Calculated properties

Formula	Space group	Functional	Partial DOS of Ca 3d states at E_F per eV and Ca atom	Partial DOS of Zn 3d states at E_F per eV and Zn atom
orthorhombic Ca₆MgZn₅ intermetallic	Cmmm, #65	DFT (r2SCAN)	0.65	0.005